Computed values

At the EAM (force field) level, W7Ag (Cmmm) shows a V/N of 16 Å3/atom.